## CsFeOSe (Ima2)
r2SCAN results
largest altermagnetic splitting: 0.26 eV
mean altermagnetic splitting: 0.040 eV
lead of the best altermagnetic order over the best other: 87.9 meV per magnetic atom